Computed values

Ti3NbN4 [I4/mmm], under biaxial strain of +1% in the (110) plane, other dimensions fixed
functional: GGA-PBE
electronic DOS in a window of about ±0.2 eV centered on the Fermi energy: 0.460 states/eV per atom
strain energy per atom: 3.535 meV/atom
mean biaxial stress (tension positive): 6.523 GPa

CdAl2CSi [P3m1], at a pressure of 3 GPa
functional: GGA-PBE
remark: doubtful
electronic DOS in a window of about ±0.2 eV centered on the Fermi energy: 0.369 states/eV per atom

TiN (titanium nitride) [P6_3/mmc], -1% [11-20] uniaxial strain
functional: BLYP
electronic DOS in a window of about ±0.2 eV centered on the Fermi energy: 0.553 states/eV per atom

HfWCN [P3m1]
functional: rSCAN
electronic DOS in a window of about ±0.2 eV centered on the Fermi energy: 0.359 states/eV per atom
⟨vF⟩: 3.682 10⁵ m/s

LiMg2Pt [Fm-3m], (001) in-plane biaxial strain of -1%
functional: GGA-PBEsol
electronic DOS in a window of about ±0.2 eV centered on the Fermi energy: 0.363 states/eV per atom
⟨vF⟩: 8.151 10⁵ m/s
strain energy per atom: 0.700 meV/atom
mean biaxial stress (tension positive): -0.709 GPa

SiC (silicon carbide) [P3m1]
functional: revPBE
electronic DOS in a window of about ±0.2 eV centered on the Fermi energy: 0.271 states/eV per atom

PdNiGe2 [Pmn2_1]
functional: LDA (VWN)
electronic DOS in a window of about ±0.2 eV centered on the Fermi energy: 0.310 states/eV per atom

SnSi2 [P6/mmm]
functional: r2SCAN+D3(BJ)
electronic DOS in a window of about ±0.2 eV centered on the Fermi energy: 0.512 states/eV per atom
⟨vF⟩: 10.93 10⁵ m/s
ΔE relative to I41/amd: 198.1 meV/atom